the reaction SiHCl3* → SiHCl2* + Cl* on Si-terminated ZrSi2(021) (axes c < a < b) | rev-vdW-DF2 (remark: the saddle is mainly another motion than the bond's breaking) | d$_{TS}$(Si-Cl), breaking bond: 2.09 Å | abs(ν$_{imag}$) at the TS, rigid slab: 84 cm⁻¹ | Bader charge on the adsorbate in the transition state (net): -0.23 e | change in forward activation energy on including zero-point energy: -0.02 eV